We ran HSE06+D3(BJ) on a V_O–H complex near the a-HfO<sub>2</sub>/1L-WS<sub>2</sub> interface (at a depth of 1.1 Å in amorphous HfO<sub>2</sub> from interface 1) (remark: one site in one model; the passivant doesn't stay bonded at the defect; includes a wider rearrangement of the stack; this method missed its lab check) and found that its (+3/+1) charge transition level above the VBM of monolayer WS<sub>2</sub> is 1.94 eV.